DFT results

## ZrWMo<sub>2</sub>N<sub>4</sub> (space group P-3m1)
SCAN results
remark: doubtful: it includes the strain energy of another functional's geometry
enthalpy of formation: -0.64 eV/atom

## FeMnSSe (space group R3m)
DFT-PBEsol results
enthalpy of formation: -0.25 eV/atom

## h-boron nitride
DFT (LDA) results
enthalpy of formation: -1.55 eV/atom
measured: formation enthalpy = -252.3 kJ/mol (hexagonal (α, graphite-like))

## fluorite-type silicon dioxide (space group Fm-3m)
DFT-PBEsol results
remark: doubtful: it includes the strain energy of another functional's geometry
enthalpy of formation: -1.77 eV/atom
measured: SiO2 (α quartz, P3121): formation enthalpy = -911 kJ/mol (298.15 K)

## ZrNiGe<sub>2</sub>Si<sub>2</sub> (space group C2)
DFT-PBE results
enthalpy of formation: -0.08 eV/atom

## NbMo<sub>2</sub>GeSi<sub>5</sub> (space group Cm)
DFT (LDA) results
remark: doubtful: it includes the strain energy of another functional's geometry
enthalpy of formation: -0.50 eV/atom

## Li<sub>8</sub>GeO<sub>6</sub> (space group R-3)
SevenNet-l3i5 (machine-learned potential) results
enthalpy of formation: -1.86 eV/atom

## dimolybdenum nitride (space group P6<sub>3</sub>/mmc)
RPBE results
remark: doubtful: it includes the strain energy of another functional's geometry
enthalpy of formation: -0.30 eV/atom
measured: Mo2N (phase not stated): formation enthalpy = -19.5 kcal/mol (298.15 K, combustion calorimetry)